DFT results

tetragonal Li2KBN2 [#139] was studied in r²SCAN, where its volume equals 11.6 A^3/atom.
B20 cobalt monosilicide [#198] (ε_[001] = -3%, uniaxial) was studied in PET-OMat-S (machine-learned potential), where its volume equals 10.7 A^3/atom.
orthorhombic GeSb2Se2Te2 [#44] was studied in r²SCAN, where its volume equals 30.2 A^3/atom.
rhombohedral InB3Sb4 [#160] was studied in PBE, where its volume equals 22.3 A^3/atom.
TaWS3Se [P3m1] (+1% biaxial strain in the (0001) plane) was studied in PBE+D3(BJ), where its volume equals 19.0 A^3/atom.
Within MACE-MPA-0 (machine-learned potential), monoclinic W2ZnMgO8 [#3] is found to have a volume of 11.6 A^3/atom.
Within PBEsol, orthorhombic strontium hafnate [#74] (ε_[100] = +1%, uniaxial) is found to have a volume of 13.5 A^3/atom.
Within PBE, monoclinic VTiO4 [#7] (+0.75% equibiaxial strain in (001)) is found to have a volume of 10.5 A^3/atom.